First-principles data

- MgLaZn₂Ge₂ [#164]: PBEsol average volume per atom 19.3 Å^3/atom
- ordered TlAgSe₀.₅Te₀.₅ [#187]: PBEsol average volume per atom 26.7 Å^3/atom
- Na₄RaP₂ [#166], -2% uniaxial strain along [1-100]: PET-MAD-S 1.6+D3(BJ) (machine-learned potential) average volume per atom 25.3 Å^3/atom
- ordered TiTa₀.₅Nb₀.₅Cu₄ [#12]: PBEsol average volume per atom 13.0 Å^3/atom